Within rVV10, a (100) slab of PbFCl-type SrFBr (8.3 Å thick film) is found to have a CBM depth below vacuum of 2.02 eV.
The (11-20) surface of MgCd2Te3 (P3m1) (4.7 Å film) was studied in PBE, where its CBM depth below vacuum equals 3.39 eV.
Within HSE06@PBE, a (110) slab of Mg2CdZnO4 (P4mm) (6.6 Å thick film) is found to have a CBM depth below vacuum of 3.60 eV.
Within PBE, the (010) surface of CaMgC4 (Cm) (3.7 Å film) is found to have a CBM depth below vacuum of 3.49 eV.
Within HSE06@PBE, a 2D sheet of SnSSe (remark: doubtful) is found to have a CBM depth below vacuum of 5.28 eV.
A (11-20) slab of CuInSSe (P3m1) (4.0 Å thick film) was studied in PBEsol, where its CBM depth below vacuum equals 4.05 eV.
A (110) slab of ScAlN2 (P4/mmm) (4.3 Å thick film) was studied in PBEsol, where its CBM depth below vacuum equals 2.57 eV.
A 2D sheet of In2SeS (R3m) (3L) was studied in PBE+D3(BJ) (remark: doubtful), where its CBM depth below vacuum equals 5.04 eV.
A (010) slab of In3PAsSb (Cm) (4.4 Å thick film) was studied in r²SCAN, where its CBM depth below vacuum equals 3.52 eV.
Within BLYP, a (11-20) slab of InGaAs2 (P3m1) (10.3 Å thick film) is found to have a CBM depth below vacuum of 3.71 eV.
Within r²SCAN, a 2D sheet of GeSb2Te4 (R3m) (thickness 1 layer) (remark: doubtful) is found to have a CBM depth below vacuum of 4.16 eV.
The (100) surface of Ga5P3As2 (I-4m2) (4.0 Å film) was studied in PBE, where its CBM depth below vacuum equals 3.55 eV.